DFT results

Si(i) in ZB gallium arsenide was studied in DD-RSH-CAM (remark: the guest may have taken a host atom's site), where its minimum Si–As interatomic distance in charge state 0 equals 2.34 angstrom. Within rev-vdW-DF2//r2SCAN+rVV10, AlMe3 adsorbed on fluorinated monoclinic HfO2(-111), with 18.3 F per nm² (0.76 intact molecules per nm²) (remark: not checked against measurements; partly dissociated, with a bond stretched by over 18%; the surface is metastable, as it has a lower form; at best metastable, as a reacted form is lower in r2SCAN+rVV10; a bond of the surface opens) is found to have an adsorption energy with respect to half a free trimethylaluminum dimer of -0.18 eV.